## chalcopyrite CuInTe₂
rVV10 results
elastic stiffness constant C33: 57.5 GPa
elastic stiffness constant C44: 24.7 GPa
elastic stiffness constant C66: 25.3 GPa

## Si
optB86b-vdW results
remark: without LO-TO splitting
highest optical phonon frequency at Γ: 506 cm⁻¹
experiment: highest zone-centre phonon = 15.56 THz (diamond, Raman spectroscopy)

## Li1 Mg1 O4 P1 (Pnma, #62)
PBE0 results
high-frequency dielectric constant: 2.53

## Br2 Cu1 O2 Sr2 (I4/mmm, #139), structure from r2SCAN relaxation
hybrid DFT (HSE06) results
remark: on the structure from r²SCAN, of the electrons alone, at long wavelengths
optical refractive index: 1.95
refractive index anisotropy (Δn): 0.145